Calculated properties

We ran r2SCAN+rVV10 on K3Se2S (P-62m, No. 189) and found that its distance to the next valence band is 0.00 eV.

When Sr3Ga2P4 (Pnnm) is calculated with r2SCAN+rVV10, the distance to the next valence band is 0.15 eV.

We ran r2SCAN+rVV10 on SrBi2Se4 (R-3m) and found that its distance to the next valence band is 0.81 eV.

When Tl3NbO4 (Imm2, No. 44) is calculated with r2SCAN, the distance to the next valence band is 0.92 eV.